Simulation summary

[PET-OMat-S (machine-learned potential)] SrCaPd₂Ga₄Si₂ (C2): heat of formation = -0.55 eV per atom
[PET-MAD-S 1.6 (machine-learned potential)] AuAgIn₄ (P4/mmm): heat of formation = -0.16 eV per atom
[LDA] NbMoS₃Se (Pm) (remark: doubtful: it includes the strain energy of another functional's geometry): heat of formation = -1.04 eV per atom
[HSE06] YAuO₂ (R3̄m) (remark: doubtful: it includes the strain energy of another functional's geometry): heat of formation = -2.34 eV per atom
[LDA] cryolite-type sodium hexafluoroscandate (remark: doubtful: it includes the strain energy of another functional's geometry): heat of formation = -3.45 eV per atom
[MS1] HgZnSeTe (P3m1) (remark: doubtful: it includes the strain energy of another functional's geometry): heat of formation = -0.33 eV per atom
[r2SCAN] Co2IrNi3GeSi5 (Pmm2): heat of formation = -0.31 eV per atom
[LDA] CaMg₂Cu₂ (Cmc2₁) (remark: doubtful: it includes the strain energy of another functional's geometry): heat of formation = -0.08 eV per atom
[PBEsol] Ga₄BNP₄ (Cm): heat of formation = -0.29 eV per atom
[PBEsol] Pb₈Te₇Se (Fmm2): heat of formation = -0.35 eV per atom
[r2SCAN] Ir₃Ni (P4/mmm): heat of formation = 0.02 eV per atom
[r2SCAN+rVV10] Ag₄AuSnBiSb (I2₁2₁2₁) (remark: doubtful: it includes the strain energy of another functional's geometry): heat of formation = 0.11 eV per atom
[PET-OMAD-S (machine-learned potential)] ZnCdTaN₃ (C2/m): heat of formation = -0.34 eV per atom
[PBEsol] Li₃Hg₂In₃SeS₇ (P1): heat of formation = -0.75 eV per atom
[SOGGA] Cu₆Zn₅Al (Cmmm) (remark: doubtful: it includes the strain energy of another functional's geometry): heat of formation = -0.13 eV per atom
[HSE06+D3(BJ)] Mo2ReS5Te (Cm) (remark: doubtful: it includes the strain energy of another functional's geometry): heat of formation = -0.73 eV per atom
[PBEsol] Si₄C (I4₁/amd): heat of formation = 0.24 eV per atom
[r2SCAN+D3(BJ)] NbW₃S₇Se (Cm), atomically thin sheet, 1-layer-thick film: heat of formation = -0.92 eV per atom
[WC] ScV2Ga4 (I4/mmm) (remark: doubtful: it includes the strain energy of another functional's geometry): heat of formation = -0.45 eV per atom
[HSE06] MgHgZn₂S₄ (R3m): heat of formation = -0.92 eV per atom
[LDA] AgNCO (R-3): heat of formation = 0.21 eV per atom
[HSE06] Mn₂Fe₃Ni₇ (F222) (remark: doubtful: it includes the strain energy of another functional's geometry): heat of formation = -0.14 eV per atom
[PBEsol] RhAsS (P2₁3): heat of formation = -0.72 eV per atom
[N12] BaCaZn (P4/mmm) (remark: doubtful: it includes the strain energy of another functional's geometry): heat of formation = -0.03 eV per atom